DFT results

Within HSE06, CaCrMnP2 [I-4m2] (+1.5% biaxial strain in the (100) plane) is found to have an atomic volume of 18.1 Å3/atom.
Within HSE06, Sr4NiPtCu2P4 [Imm2, #44] (+2% biaxial strain in the (001) plane, other dimensions held) is found to have a calculated E_gap of 0.00 eV.
Within HISS, CuCd2GaS4 [I-4] is found to have a calculated E_gap of 2.46 eV.
Within HSE06, MgHf2Ir3 [P4/mmm, #123] is found to have a ΔHf of -0.94 eV atom⁻¹.